Calculated properties

Q: What does rev-vdW-DF2 give for an ordered monolayer of the phosphonic acid C4H11O3P (R-PO(OH)2 → RPO3H* + H*, R = butyl, H* on a surface anion) on adsorbate-free MgO(100) (surface density 4.55 molecules per nm², 2 in each cell) (remark: this kind of calculation missed its lab check; such tilts were far too large; protons moved, so the layer isn't quite the equation's product; the molecules pull a cation off the surface, and may etch it)?
A: The mean tilt angle θ of the tails relative to the surface normal is 39.5 degrees.

Task: estimate the rev-vdW-DF2 result for an ordered monolayer of the thiol C4H10S (R-SH → RS* + ½ H2, R = butyl) on bare ZrN(100) (3.82 molecules per nm², 2 per cell) (remark: this kind of calculation missed its lab check; such tilts were far too large).
Answer: mean tilt angle θ of the tails relative to the surface normal 57.5 degrees

Task: estimate the rev-vdW-DF2 result for an ordered monolayer of the carboxylic acid C12H22O2 (R-COOH → RCOO* + H*, R = undec-10-enyl, H* on a surface anion) on adsorbate-free monoclinic ZrO₂(1̄11) surface (surface density 4.51 molecules per nm², 2 in each cell) (remark: this kind of calculation missed its lab check; such tilts were far too large).
Answer: mean tilt angle θ of the tails relative to the surface normal 43 degrees

Q: What does rev-vdW-DF2 give for an ordered monolayer of the thiol C11H25NS (R-SH → RS* + H*, R = 11-aminoundecyl, H* on a surface anion) on anatase-type TiO₂ with a clean exposed (101) plane (surface density 5.17 molecules per nm², 2 in each cell) (remark: this kind of calculation missed its lab check; such tilts were far too large; protons moved, so the layer isn't quite the equation's product)?
A: The mean tilt angle θ of the tails relative to the surface normal is 30.5 degrees.

Q: What does rev-vdW-DF2 give for an ordered monolayer of the phosphonic acid C6H2F5O3P (R-PO(OH)2 → RPO3H* + H*, R = pentafluorophenyl, H* on a surface anion) on bare (0001)-oriented α-Al₂O₃ substrate (surface density 3.41 molecules per nm², 2 in each cell) (remark: this kind of calculation missed its lab check; such tilts were far too large; protons moved, so the layer isn't quite the equation's product; includes a rearrangement of the surface)?
A: The mean tilt angle θ of the tails relative to the surface normal is 20 degrees.